{"compound": "α-cristobalite SiO2(101) with 4.9 single silanols per nm²", "system": "band of the O-H stretch of weakly hydrogen-bonded OH bonded to Si (the higher in wavenumber of 2 such; 2 modes per cell) at the reacting site before the step O-H* + Ru(EtCp)(dmpd) → O-Ru(EtCp)* + Hdmpd (dmpd = 2,4-dimethylpentadienyl), 1.6 nm² cell", "method": "r²SCAN+rVV10", "d_avg of the bonds involved in the stretching mode [Å]": 0.964, "Cartesian interatomic force constant along the bond [eV/Å²]": 48.9, "H···O H-bond distance [Å]": 2.55}